DFT results

* CaY₂Te₄ (C2/m): HSE06 (remark: without LO-TO splitting) highest Γ-point phonon frequency 201 cm-1